Simulation summary

| Formula | Symmetry | Theory | Result | experiment |
|---|---|---|---|---|
| Ag4NiTe4 | P-43m | r2SCAN+rVV10 | density 7.09 g/cm³; energy above competing phases 153 meV/atom; cohesive energy 3.05 eV/atom; states at Fermi level 0.59 per eV per atom | - |
| tungsten diboride | Pnma | r²SCAN | density 12.20 g/cm³; energy above competing phases 188 meV/atom; cohesive energy 6.96 eV/atom; states at Fermi level 0.14 per eV per atom | WB2 (hexagonal): density = 12.75 g/cm³ |
| elemental bismuth | R-3c | r2SCAN+rVV10 | density 10.19 g/cm³; energy above competing phases 102 meV/atom; cohesive energy 2.42 eV/atom; states at Fermi level 0.32 per eV per atom | Bi (R-3m): cohesive energy = 207.1 kJ/mol (sublimation enthalpy at 298 K); Bi (phase not stated): density = 9.8 g/cm³ (solid phase) |
| ZrSiSe4 | I41/acd | r2SCAN+rVV10 | density 4.93 g/cm³; energy above competing phases 200 meV/atom; cohesive energy 4.44 eV/atom | - |